Simulation summary

Crystal; Symmetry; System; Functional; Remark; Result
Al3Cu2; P-3m1; -; r2SCAN + Boltzmann transport with electron-phonon scattering; this method missed its lab check; "a-axis phonon-limited resistivity at 295 K 6.12 micro-ohm cm; phonon-limited electrical resistivity along c at 295 K 7.54 micro-ohm cm; phonon-limited ρ (295 K, from direction-averaged σ) 6.53 micro-ohm cm; electron mean free path λ at 295 K, from the ρλ product and the phonon-limited resistivity 21.2 nm"
bare MgO(100) surface; -; "surface O atom (bonded to 4 Mg, and to Ti of the adsorbate; 0.4 Å above the adsorbate-free surface's top heavy atom) beside intact adsorbed Ti(NMe2)4, surface concentration Γ = 0.71 nm⁻²"; PBEsol ΔSCF on r2SCAN+rVV10 geometries; its lab check passed, but had no case like this; "E_B(O 1s) (adsorbate-free surface E_vac = 0, calibrated to one experimental line) 534.01 eV; O 1s binding energy shift relative to the substrate peak -0.03 eV"
amorphous SiO2 with 4.1 OH per nm²; -; "C atom (in C11H24HfN3; bonded to H, 2 C and Hf; one of 5 alike) of reacted HfCp(NMe2)3 (turned into C11H24HfN3 (with H from the slab, on O)), coverage 0.69 per nm²"; r2SCAN+rVV10; "one small patch, and a learned potential made the glass; the surface is metastable, as it has a lower form; other products may be lower"; "carbon–hydrogen bond length 1.08 Å; bonded C–C distance 1.41 Å; carbon–hafnium bond length 2.50 Å; height z (z = 0 at the top heavy atom of the adsorbate-free surface) 3.1 Å"
reaction NbH3(cyclo[CCHCHCHCH])(Cp)* → NbH3(Cp)* + cyclo[CCHCHCHCH]* on Si-terminated NbSi2(10-12); -; -; optB88-vdW//rev-vdW-DF2; the same calculation in rev-vdW-DF2 missed its lab check; activation energy from the adsorbed reactant 1.13 eV